Crystal  Space group  System  Method  Remark  Result
VSiO3  -  (001) thin film, thickness ≈ 10 Å, indices referred to the ordered cell, Se substituted for the outermost O  DFT-PBEsol  -  avg. NN distance rNN 1.830 Å; out-of-plane distance between the outermost atoms 10.84 Å; first-neighbor distance from a substitutional site to the film's host atoms 2.279 Å
Ir6NiGa5 intermetallic  -  (001) thin film, t_film ≈ 13 Å, surface ∥ parent {110}_cubic, outermost Ga → Cd  DFT-PBEsol  -  avg. NN distance rNN 2.534 Å; out-of-plane distance between the outermost atoms 11.93 Å; first-neighbor distance from a substitutional site to the film's host atoms 2.759 Å
Fe5Ir  Cmmm  (010) surface, 17.3 Å film  DFT (r2SCAN)  -  avg. NN distance rNN 2.491 Å; height difference between the highest and lowest nuclei in the film 16.01 Å; minimum distance between any two atoms 2.475 Å
HfNb2CN2  I4mm  (110) surface, 6.7 Å film  DFT (r2SCAN)  -  avg. NN distance rNN 2.149 Å; height difference between the highest and lowest nuclei in the film 4.764 Å; minimum distance between any two atoms 2.054 Å
mercury lead bromide (HgPb2Br4)  C2/m  (110) slab, slab thickness = 8.4 Å  DFT (r2SCAN)  -  avg. NN distance rNN 2.891 Å; height difference between the highest and lowest nuclei in the film 6.902 Å; minimum distance between any two atoms 2.784 Å
hafnium titanium silicide (HfTiSi4)  F222  (110) slab, slab thickness = 4.2 Å  DFT-PBEsol  -  avg. NN distance rNN 2.455 Å; height difference between the highest and lowest nuclei in the film 3.045 Å; minimum distance between any two atoms 2.389 Å
YSc4  I4/mmm  (110) surface, 9.3 Å film  DFT (r2SCAN)  -  avg. NN distance rNN 3.117 Å; height difference between the highest and lowest nuclei in the film 7.248 Å; minimum distance between any two atoms 3.040 Å
lanthanum platinum germanide (LaPtGe2)  Cmcm  (001) slab, slab thickness = 11.0 Å  DFT (r2SCAN)  -  avg. NN distance rNN 2.670 Å; height difference between the highest and lowest nuclei in the film 9.212 Å; minimum distance between any two atoms 2.456 Å
K2IrCl2Br4(001) surface  C2/m  slab thickness = 11.7 Å  DFT (r2SCAN)  -  avg. NN distance rNN 2.598 Å; height difference between the highest and lowest nuclei in the film 8.825 Å; minimum distance between any two atoms 2.318 Å
titanium iron antimonide (Ti2Fe3Sb2)  R3m  (11-20) slab, slab thickness = 10.4 Å  DFT (r2SCAN)  -  avg. NN distance rNN 2.467 Å; height difference between the highest and lowest nuclei in the film 8.773 Å; minimum distance between any two atoms 2.268 Å
LaRhSn3 intermetallic  I4mm  (100) slab, slab thickness = 7.1 Å  DFT (r2SCAN)  -  avg. NN distance rNN 2.738 Å; height difference between the highest and lowest nuclei in the film 5.087 Å; minimum distance between any two atoms 2.510 Å
cadmium mercury telluride (Cd3Hg2Te5)  Imm2  (100) slab, slab thickness = 4.6 Å  hybrid DFT (HSE06)  -  avg. NN distance rNN 2.755 Å; height difference between the highest and lowest nuclei in the film 2.827 Å; minimum distance between any two atoms 2.749 Å
Y4Ga2N  -  (001) film, about 15 Å thick (on the ordered crystal's own axes), with Sc for the outermost Y  DFT-PBEsol  -  avg. NN distance rNN 2.480 Å; out-of-plane distance between the outermost atoms 11.73 Å; first-neighbor distance from a substitutional site to the film's host atoms 2.096 Å
Cr2Fe intermetallic  Fmmm  (010) slab, slab thickness = 9.7 Å  DFT (r2SCAN)  doubtful: the cells may be in different spin or electronic states, so their differences needn't come from the stated change  avg. NN distance rNN 2.420 Å; minimum distance between any two atoms 2.393 Å
Pt3Ni intermetallic  R-3m  (11-20) slab, slab thickness = 5.4 Å  DFT (r2SCAN)  -  avg. NN distance rNN 2.544 Å; height difference between the highest and lowest nuclei in the film 3.969 Å; minimum distance between any two atoms 2.491 Å
CsAgTeCl6(11-20) surface  P312  slab thickness = 6.9 Å  DFT-PBEsol  -  avg. NN distance rNN 2.489 Å; height difference between the highest and lowest nuclei in the film 6.125 Å; minimum distance between any two atoms 2.298 Å
Ba2CdBi2 intermetallic  Cmc2_1  (100) slab, slab thickness = 7.5 Å  hybrid DFT (HSE06)  -  avg. NN distance rNN 3.137 Å; height difference between the highest and lowest nuclei in the film 5.478 Å; minimum distance between any two atoms 2.870 Å
Mn4GeS8(001) surface  F-43m  slab thickness = 13.9 Å  DFT (r2SCAN)  -  avg. NN distance rNN 2.337 Å; height difference between the highest and lowest nuclei in the film 12.78 Å; minimum distance between any two atoms 2.275 Å
Pt2PdSn6 intermetallic  P-3m1  (10-10) slab, slab thickness = 3.9 Å  DFT-PBEsol  -  avg. NN distance rNN 2.669 Å; height difference between the highest and lowest nuclei in the film 3.048 Å; minimum distance between any two atoms 2.635 Å
FeCo5Al6 intermetallic  Cmmm  (010) slab, slab thickness = 12.0 Å  DFT (r2SCAN)  -  avg. NN distance rNN 2.422 Å; height difference between the highest and lowest nuclei in the film 10.09 Å; minimum distance between any two atoms 2.390 Å
titanium rhodium silicide (TiRhSi)  -  (100) thin film, ~12 Å thick, outermost Ti replaced by Nb  DFT-PBEsol  -  avg. NN distance rNN 2.424 Å; out-of-plane distance between the outermost atoms 11.77 Å; first-neighbor distance from a substitutional site to the film's host atoms 2.472 Å
Mg2Rh2Al  P4/mbm  (100) surface, 9.4 Å film  DFT (r2SCAN)  -  avg. NN distance rNN 2.511 Å; height difference between the highest and lowest nuclei in the film 8.242 Å; minimum distance between any two atoms 2.355 Å
thallium iron selenide (TlFeSe2)  C2/m  (100) slab, slab thickness = 15.4 Å  DFT-PBEsol  not the ground state; doubtful  avg. NN distance rNN 2.428 Å; height difference between the highest and lowest nuclei in the film 14.00 Å; minimum distance between any two atoms 2.225 Å
CsVCl6  C2/m  (010) surface, 6.9 Å film  hybrid DFT (HSE06)  -  avg. NN distance rNN 2.399 Å; height difference between the highest and lowest nuclei in the film 6.880 Å; minimum distance between any two atoms 2.202 Å
magnesium rhodium silicide (MgRhSi2)  Cmcm  (010) slab, slab thickness = 17.9 Å  DFT (r2SCAN)  -  avg. NN distance rNN 2.489 Å; height difference between the highest and lowest nuclei in the film 16.53 Å; minimum distance between any two atoms 2.440 Å
zeta-Ti4N3(11-20) surface  -  slab thickness = 7.4 Å  DFT (r2SCAN)  -  avg. NN distance rNN 1.988 Å; height difference between the highest and lowest nuclei in the film 5.884 Å; minimum distance between any two atoms 1.892 Å
magnesium manganese germanide (MgMnGe)  -  (100) thin film, ~8 Å thick, outermost Mg replaced by Zn  DFT-PBEsol  -  avg. NN distance rNN 2.515 Å; out-of-plane distance between the outermost atoms 5.973 Å; first-neighbor distance from a substitutional site to the film's host atoms 2.579 Å
CaCu8As4  I4/m  (101) surface, 10.7 Å film  DFT (r2SCAN)  -  avg. NN distance rNN 2.454 Å; height difference between the highest and lowest nuclei in the film 10.49 Å; minimum distance between any two atoms 2.324 Å
titanium(IV) telluride (TiTe2)  R-3m  nanosheet, 4L  r2SCAN+D3(BJ)  -  avg. NN distance rNN 2.764 Å; out-of-plane distance between the outermost atoms 24.10 Å; average interlayer distance d 6.888 Å
In4Al3GaS6Se2  -  sheet  DFT (r2SCAN)  -  avg. NN distance rNN 2.361 Å; out-of-plane distance between the outermost atoms 5.052 Å; cell parameter a 7.517 Å; b-axis lattice constant 13.06 Å; mean nearest-neighbour (NN) distance of gallium for a coordination number of 4 2.417 Å; mean nearest-neighbour (NN) distance of aluminum for a coordination number of 4 2.428 Å
scandium titanium tin nitride (Sc2Ti2Sn2N)  I4/mmm  (001) slab, slab thickness = 14.7 Å  DFT (r2SCAN)  -  avg. NN distance rNN 2.384 Å; height difference between the highest and lowest nuclei in the film 11.87 Å; minimum distance between any two atoms 2.087 Å
calcium yttrium hafnium arsenide (Ca3YHf2As6)  C2/m  (010) slab, slab thickness = 11.9 Å  DFT (r2SCAN)  -  avg. NN distance rNN 2.716 Å; height difference between the highest and lowest nuclei in the film 10.55 Å; minimum distance between any two atoms 2.555 Å